compound & space group & system & method & remark & result \\
\hline
surface decomposition of CH$_3$OH* to CH$_2$OH* + H* on the Al termination of Ni$_2$Al$_3$(10-11) & - & - & harmonic transition-state theory on optB88-vdW//rev-vdW-DF2 & the same calculation in rev-vdW-DF2 missed its lab check on barriers & log₁₀ of the forward rate constant k$_f$ (s⁻¹) at 200 °C -1.6; log₁₀ of the forward rate constant k$_f$ (s⁻¹) at 300 °C 0.7; log₁₀ of the forward rate constant k$_f$ (s⁻¹) at 400 °C 2.3; log10 of the reverse rate constant in s⁻¹ at 300 °C, per site at unit coverages -4.6; log10 γ at 300 °C, γ = reaction probability per gas-surface collision -7.4 \\
gaseous AsOF3 & - & name: trifluorooxoarsenic & binary-encounter-Bethe (BEB) theory on G0W0 levels//ωB97X-D3(BJ) & not checked against measurements & k$_{iz}$ (Maxwellian, T$_e$ = 2 eV) 2.7e-17 m³/s; k$_{iz}$ (Maxwellian, T$_e$ = 3 eV) 3.9e-16 m³/s; k$_{iz}$ (Maxwellian, T$_e$ = 5 eV) 4.1e-15 m³/s; k$_{iz}$ (Maxwellian, T$_e$ = 10 eV) 3.2e-14 m³/s \\
HfO$_4$Zr & #7 & (Mg$_{Hf}$ + H$_{i}$) complex, polar orthorhombic phase, Hf and Zr in alternate (001) planes, charge 0, spin 1/2, about C1 symmetry, nucleus: Zr with 7 O at 2.02 to 2.28 Å, 2.27 Å from the atom with the most spin & DD-PBE0 on HSE06 geometries & this charge is never the stable one & quadrupolar coupling constant of ⁹¹Zr -34.4 MHz; N↑ − N↓ in the atom's Voronoi cell -0.010 electrons \\
trigonal NTa$_2$ & #164 & substrate-free layer, 0.47 nm thick, parallel to the (01-11) plane, 6 atomic layers, Ta termination top and bottom, bulk-truncated d$_{12}$(Ta–N) = 0.18 Å & PBEsol on rescaled r²SCAN geometries & not checked against measurements & excess energy with respect to bulk at 0 K 0.768 eV atom⁻¹; excess energy normalized by the nominal surface area at 0 K 2.17 J/m² \\
Mn_Ti at the coincidence-site interface between C54 TiSi$_2$(001) and bcc-Ta(110) & - & interfacial solute concentration 1 atom per 1.18 nm², surface meshes matched 6:15, azimuthal rotation 10.7°, epitaxial strains in Ta of 1.6% and 0.2%, Miller indices for a < b < c & r2SCAN & not checked against measurements; an idealized interface, with no sites tried inside the Ta & impurity segregation energy at the most favourable site with respect to a substitutional lattice site in bulk TiSi$_2$ (negative = exothermic) -0.82 eV \\
GaInO$_4$Zn & - & O recoil, layered Ga/Zn-ordered phase, axes b < a < c, first shell 2 Ga and 2 Zn, N = 182, 0 K, initial velocity along [0.39 -1 -0.17], 62° from the nearest neighbour bond, O atom 4.2 Å along the track at 0.5 Å impact parameter & r²SCAN molecular dynamics & this method missed its lab check in oxides; may be off, as a trajectory didn't conserve energy well; may depend on the k-points and the cell's size; from the kinematics of one head-on collision with a free atom & threshold Xe ion energy for any lasting displacement damage 35.4 eV; minimum electron kinetic energy to reach the recoil threshold for any residual lattice damage 91.7 keV \\
a-In-Ga-O (cation ratio In:Ga = 1:2) & - & Ga atom (bonded to 4 O; 2.57 Å from the defect) at an O vacancy holding two H (charge 0; as two H on metals; the missing O was bonded to 3 Ga; nearest metals Ga at 1.9 Å, Ga at 2.3 Å, Ga at 2.4 Å, Ga at 2.9 Å and Ga at 3.0 Å) & r2SCAN & not checked against measurements; a learned potential made the glass; with the core hole its sign may differ & initial-state Ga 1s core-level binding energy shift relative to the Ga average in the defect-free film -0.53 eV; Ga 1s binding energy shift in the initial-state approximation, relative to the same atom without the defect -0.33 eV \\
a-Ga-Zn-O (cation ratio Ga:Zn = 2:1) & - & O atom (bonded to 3 Ga; 2.93 Å from the defect) at an O vacancy holding two H (charge +2; as one H on metal and a hydroxyl; the missing O was bonded to 2 Ga and 1 Zn; nearest metals Ga at 1.8 Å, Ga at 1.9 Å, Zn at 3.2 Å, Ga at 3.4 Å and Ga at 3.5 Å) & LAK on r²SCAN geometries & such values missed their lab check; a learned potential made the glass & oxygen-17 quadrupolar coupling C_Q 4.68 MHz \\
InP & - & (P$_{In}$ + Si$_{In}$) complex, defect charge of +1 & r2SCAN & - & Bader effective charge of an individual P atom at a distance of 4.4 Å from the defect center -1.04 e; Bader effective charge of an individual In atom at a distance of 4.6 Å from the defect center 0.82 e; q$_{Bader}$(In) averaged over 2 atoms 5.4 Å from the defect center 0.82 e; q$_{Bader}$(In) averaged over 2 atoms 5.5 Å from the defect center 0.83 e \\
monoclinic ZrO2 & P21/c & Mg on Zr's site next to Y on Zr's site, in its lowest form at each charge & HSE06 & the supercell may bias an open shell's anisotropy; not checked against measurements & minimum principal component of the elastic dipole tensor for q = 0 (positive = expansive) 2.7 eV; intermediate principal elastic dipole component, charge 0 (sign convention: positive = expansive) 5.4 eV; elastic dipole tensor, max. principal value (q = 0, > 0 for expansion) 12.8 eV \\
loss of one H atom from adsorbed CH$_3$CH$_2$OH to the Ru(0001) surface, leaving CH$_2$CH$_2$OH* and H*, at a CH$_2$CHCHCH$_2$ precoverage of 2.0 per nm² & - & A = 1.02 nm² & rev-vdW-DF2 & this method missed its lab check on clean surfaces' barriers; any barrier to entering the layer is left out & E$_{TS}$ relative to the gas-phase reactant 0.17 eV \\
hexagonal B$_2$Zr & #191 & V_Zr–F complex & RPBE on rescaled r²SCAN geometries & not checked against measurements & log10 of the vacancy concentration per host atom required to trap 50% of the F at 100 °C -44.6; log10 of the vacancy concentration per host atom required to trap 50% of the F at 400 °C -25.4; log10 of the vacancy concentration per host atom required to trap 50% of the F at 800 °C -16.5 \\
hydroxylated (101) face of α-cristobalite SiO$_2$ with 4.9 OH nm⁻² present as single silanols & - & band of the bend of OH bonded to Hf and In (one mode per cell) at the reacting site after the step Hf-O-H* + InMe3 → Hf-O-InMe2* + CH4 (earlier: HfCl4 binds at O-H and loses Cl as HCl, then H2O replaces the grafted group's Cl with OH, releasing HCl (three times)), simulation cell of 1.6 nm² & rev-vdW-DF2 & not checked against measurements; the product may have lower forms & surface-normal component of the infrared intensity per cell 0.4 km/mol \\
unmodified molybdenum (110) & - & ordered monolayer of the alcohol C4H10O (R-OH → RO* + ½ H2, R = butyl), 4.77 × 10¹⁴ molecules/cm², 1 per cell & BEEF-vdW on rev-vdW-DF2 geometries & this kind of calculation missed its lab check; such changes were mostly too negative & Φ$_{coated}$ − Φ$_{uncoated}$ -2.01 eV \\
theta-Al$_2$O$_3$ & #12 & (v$_{O}$ + v$_{O}$) complex, charge +1, spin 1/2, on the O site with 3 Al at a mean 1.83 Å and the O site with 3 Al at a mean 1.79 Å, about C1 symmetry, nucleus: O with 4 Al at 1.84 to 1.99 Å, 4.19 Å from the atom with the most spin & r²SCAN on HSE06 geometries & this charge is never the stable one & ¹⁷O nuclear quadrupole coupling e²Qq/h -1.80 MHz; N↑ − N↓ in the atom's Voronoi cell 0.030 electrons \\
C & Fd-3m & Ge on C's site next to O on C's site, charge +1, spin 1/2, about Cs symmetry, nucleus: Ge with 1 O at 1.77 Å and 3 C at 1.77 to 1.78 Å, part of the defect, 2.73 Å from the atom with the most spin & HSE06 & the isotropic part lacks core polarization & ⁷³Ge hyperfine principal value A$_1$ (ordered by increasing magnitude) 0.58 MHz; ⁷³Ge principal hyperfine coupling constant of intermediate magnitude 1.25 MHz; largest-magnitude principal value of the ⁷³Ge hyperfine tensor 1.66 MHz \\
amorphous InGaZnO_x (In/Ga/Zn molar ratio 4/1/1) & - & In atom (bonded to 6 O; to 7 O without the defect; 2.61 Å from the defect) at an O vacancy (charge 0; the missing O was bonded to 3 In and 1 Zn; nearest metals In at 1.9 Å, In at 2.2 Å, Zn at 2.5 Å, In at 2.6 Å and Ga at 3.2 Å) & r2SCAN & not checked against measurements; a learned potential made the glass; with the core hole its sign may differ & initial-state In 1s core-level binding energy shift relative to the In average in the defect-free film 0.25 eV; In 1s binding energy shift in the initial-state approximation, relative to the same atom without the defect 0.21 eV \\
dissociation of adsorbed CH$_3$N(CH$_3$)CHCH$_2$ into adsorbed N(CH$_3$)$_2$ and CH$_2$CH on Ni/Si-terminated NiSi(010) (lattice parameters b < a < c) & - & - & harmonic transition-state theory on optB88-vdW//rev-vdW-DF2 & the same calculation in rev-vdW-DF2 missed its lab check on barriers & log₁₀ of the forward rate constant k$_f$ (s⁻¹) at 200 °C 5.8; log₁₀ of the forward rate constant k$_f$ (s⁻¹) at 300 °C 7.2; log₁₀ of the forward rate constant k$_f$ (s⁻¹) at 400 °C 8.2; log10 of the reverse rate constant in s⁻¹ at 300 °C, per site at unit coverages 2.4; log10 γ at 300 °C, γ = reaction probability per gas-surface collision 0.0 \\
clean Si$_{0.5}$Ge$_{0.5}$(100)-p(2×2) with buckled dimers & - & Si atom (bonded to 3 Cl and Si, and to Ge of the surface) of intact adsorbed Si2Cl6, surface concentration Γ = 0.82 nm⁻² & r²SCAN ΔSCF on r²SCAN+rVV10 geometries & not checked against measurements; one random arrangement of the alloy; at best metastable, as a reacted form is lower & BE(Si 2p3/2) − BE(Si 2p3/2, Si bonded to 3 Cl and Si in Si$_2$Cl$_6$ gas) -2.48 eV; ΔBE_initial-state(Si 2p3/2) vs. Si bonded to 3 Cl and Si in Si$_2$Cl$_6$(g) -0.33 eV; final-state contribution to the Si 2p3/2 core-level shift relative to Si bonded to 3 Cl and Si in gas-phase Si$_2$Cl$_6$ -2.15 eV \\
one Cr adatom at the A step of Cu(111), the step with a square microfacet & - & - & transition-state theory on RPBE with r²SCAN+rVV10's prefactor & the same calculation in r2SCAN+rVV10 missed its lab check on barriers; only a scale, as the barrier is under 3 kT & per-path rate constant for adatom hopping on the terrace at 25 °C 3.6e+11 s⁻¹; per-path rate constant for adatom hopping on the terrace at 100 °C 4.6e+11 s⁻¹; per-path rate constant for adatom hopping on the terrace at 250 °C 6.1e+11 s⁻¹; per-path rate constant for adatom hopping on the terrace at 400 °C 7.1e+11 s⁻¹ \\
monoclinic HfO$_2$ & - & (Si$_{Hf}$ + W$_{Hf}$) complex, charge 0, spin 1, about C1 symmetry, nucleus: Hf with 7 O at 2.07 to 2.30 Å, 3.33 Å from the atom with the most spin & PBEsol on HSE06 geometries & hardly checked against measurements for such a metal; the isotropic part lacks core polarization & ¹⁷⁷Hf isotropic hyperfine parameter a$_{iso}$ 15.3 MHz; dipolar ¹⁷⁷Hf hyperfine coupling constant T (A∥ = a$_{iso}$ + 2T) 0.52 MHz \\
a-In-Ga-O (cation ratio In:Ga = 2:1) & - & O atom (bonded to 2 In and 1 Ga; 3.96 Å from the defect) at an O vacancy (charge 0; the missing O was bonded to 2 In and 1 Ga; nearest metals In at 1.7 Å, In at 1.9 Å, Ga at 2.0 Å, In at 3.6 Å and In at 3.8 Å) & r2SCAN & such values missed their lab check; a learned potential made the glass & oxygen-17 quadrupolar coupling C_Q 5.02 MHz; asymmetry parameter η of the electric field gradient tensor 0.10 \\
Li-P co-doped h-BN-like AlN (16.7% Li, 16.7% P of cation sites), constrained to be planar & - & zero stress, one Al$_{32}$Li$_8$P$_8$N$_{48}$ special quasirandom structure (SQS) & HSE06 on r²SCAN+rVV10 geometries & not checked against measurements & valence band top measured from that of the wurtzite phase, using anion alignment -0.05 eV; conduction band minimum relative to that of the wurtzite phase, anion-aligned 0.18 eV \\
amorphous In-Ga-Zn oxide (In:Ga:Zn = 3:2:1) & - & O atom (of a hydroxyl; neighbours Ga at 2.04 Å (which has 5 O), Zn at 2.19 Å (5 O), In at 2.21 Å (7 O); H at 0.974 Å; 0.97 Å from the defect) at interstitial H (charge +1; as a hydroxyl; nearest metals Zn at 2.3 Å, Ga at 2.4 Å, In at 2.6 Å, Ga at 3.0 Å and In at 3.0 Å), 1 eV broadening, energy scale calibrated to ZnO's measured peak & r²SCAN with half a core hole & such values missed their lab check; a learned potential made the glass & rising-edge energy at 0.25 Mb in the O K-edge absorption spectrum 533.71 eV; O K-edge absorption centroid position in the 528–548 eV window 540.23 eV; energy position of peak 1 of 3 in the O K-edge X-ray absorption near-edge structure 536.7 eV; hν at the 2nd of 3 O K-edge absorption maxima 539.0 eV; photon energy at the 3rd of 3 O K-edge absorption maxima 542.0 eV \\
the gas-phase protolysis Ti(OH)Br3 + H2O → Ti(OH)2Br2 + HBr & - & - & CCSD(T)//ωB97X-D3(BJ) & the same calculation in ωB97M-V missed its lab check on transition metals' reaction enthalpies & enthalpy of reaction at 298 K 18.8 kJ mol⁻¹ \\
Si & - & (Au$_{Si}$ + Cr$_{i}$) complex, lowest-energy structure taken separately for each charge & HSE06 & - & hydrostatic strain-induced shift in formation energy for charge state q = 0 at ΔV/V = -1.5% 94 meV; hydrostatic strain-induced shift in formation energy for charge state q = 0 at ΔV/V = +1.5% -93 meV; change in defect formation energy at -2% biaxial strain in the (001) plane, most favorable orientation, charge state 0 122 meV; change in defect formation energy at +2% biaxial strain in the (001) plane, most favorable orientation, charge state 0 -177 meV; change in defect formation energy at -1% strain under uniaxial stress along [110] for charge state 0, most favorable orientation -1 meV; change in defect formation energy at +1% strain under uniaxial stress along [110] for charge state 0, most favorable orientation -75 meV \\
bare Pt(111) & - & surface Pt atom (bonded to 9 Pt, and to C and 2 Co of the adsorbate; 0.2 Å above the adsorbate-free surface's top heavy atom) beside the adsorbed product of the step CCTBA → CO* + C11H10Co2O5* (CCTBA dissociates at its Co-C bond), coverage 0.94 per nm² & r²SCAN on r²SCAN+rVV10 geometries & the program warned about the relaxation's electronic state; the product may have lower forms & ground-state partial charge on Pt from Bader analysis -0.07 e; Bader charge on Pt in the core-hole state, including the charge of the hole -0.01 e \\
clean β-Ga$_2$O$_3$(010) surface & - & Cl atom (in ClMoO2; bonded to Mo, and to Ga of the surface) of reacted MoO2Cl2 (split into ClMoO2 (on Ga and O) and Cl (on Ga)), surface concentration Γ = 0.73 nm⁻² & r²SCAN ΔSCF on r²SCAN+rVV10 geometries & its lab check passed, but had no case like this; the surface is metastable, as it has a lower form; other products may be lower & Cl 2p3/2 BE (vs. E$_{vac}$ of the adsorbate-free surface, one-point calibration to experiment) 205.01 eV \\
Ge(100)-(2×1) with one SH and one H on each dimer, all SH on the same side of the dimer row & - & etch step (*Ge)2(*GeH)Ge(SH) + HF(g) → (*Ge)(*GeH)GeF(SH) + *GeH (HF breaking the Ge-Ge back bond), site Ge, bonds at the start: S 2.26 Å, Ge 2.45 Å, Ge 2.46 Å, Ge 2.50 Å, 1.28 nm² cell & transition-state theory on ωB97M-V//r²SCAN+rVV10 & r2SCAN+rVV10 missed its lab check on barriers; a lower path may exist & common logarithm of the reaction frequency per free site in s⁻¹ at 25 °C, gas supplied at 1 Torr -24.4; common logarithm of the reaction frequency per free site in s⁻¹ at 250 °C, gas supplied at 1 Torr -12.7; common logarithm of the reaction frequency per free site in s⁻¹ at 600 °C, gas supplied at 1 Torr -6.5; log10 k (k in s⁻¹) at 25 °C, starting from the adsorbed state -21.9; log10 k (k in s⁻¹) at 250 °C, starting from the adsorbed state -7.2; log10 k (k in s⁻¹) at 600 °C, starting from the adsorbed state 0.7 \\
TiSi2 & Cmcm & Be on Ti's site, rich limits set by the pure elements or spontaneous vacancies, ignoring other compounds & optB86b-vdW on r²SCAN geometries & not checked against measurements & solution energy of Be under Ti-rich conditions, relative to bulk Be 3.75 eV; solution energy of Be under Si-rich conditions, relative to bulk Be 2.05 eV \\
Si vacancy near the interface of HfO$_2$/SiO$_2$ on (110)-oriented Si & - & 0.6 Å into the Si from interface 4, the lower (110) face of Si against SiO2, at a site bonded to 1 O + 3 Si & r2SCAN & one site in one model; one charge is only metastable; the defect moves or rebonds away from this site; includes a wider rearrangement of the stack; the same calculation in HSE06 missed its lab check & 0/-1 trap level above the silicon valence band edge 1.41 eV \\
(111)B-oriented InAs with a clean 2×2 surface & - & reaction Sb(CH3)3(g) → Sb(CH3)2* + CH3* (dissociative adsorption) at two atoms of one trimer (bare As and bare As), surface supercell of 1.92 nm² & rev-vdW-DF2//r²SCAN+rVV10 & not checked against measurements; other bonds change too & product energy referenced to the separated reactants 0.19 eV \\